Q: What does r²SCAN give for BaPd2In (space group P63/mmc)?
A: The reflectance (450 nm) is 43 %, the reflectance (550 nm) is 45 %, the reflectance (633 nm) is 52 % and the reflectance (650 nm) is 53 %.